Barium at the silicon position in sinoite (Si2ON2) was studied in r2SCAN, where its Bader charge of the Ba atom (defect charge 0) equals 1.50 e, its Bader charge of the Ba atom (defect charge -1) equals 1.49 e and its Bader charge of the Ba atom (defect charge -2) equals 1.49 e.